DFT results

acidic Si–O hydrolysis by H<sub>3</sub>O⁺(aq) in borosilicate glass modeled as the SiF<sub>3</sub>–OB(OH)<sub>2</sub> cluster, with 3 extra explicit water molecules and 1 M etchant, via an associative route other than the lowest route identified | ωB97M-V/C-PCM//B3LYP-D4 (remark: this method missed its lab check; rough, as a constrained structure stands in for a saddle; probably too high, as the hydronium must stay beside the bond) | largest free energy barrier at 25 °C measured from the reactants or any preceding minimum: 89.4 kJ/mol
single Cl atom inserted into amorphous Ta<sub>2</sub>N, mean over sampled cells, zero-point vibrations neglected | RPBE on rescaled r2SCAN geometries (remark: not checked against measurements; the glass itself settled at a site, which makes this unsure; a saddle's energy may be too low, if the glass itself settled; a most stable site has a host atom moved to another place, and a lower one may have been missed; an unconverged hop may be higher; a cell of the glass isn't fully settled; for H in metallic glasses such barriers are mostly above the measured ones; a learned potential made the glass) | E<sub>a</sub>,diff: 3.48 eV